According to HSE06@PBE, ZrHfO4 in P4/mmm has a computed smallest direct gap of 5.220 eV.
At the HSE03 level, TiHf2O6 in P-3m1 shows a computed smallest direct gap of 3.376 eV.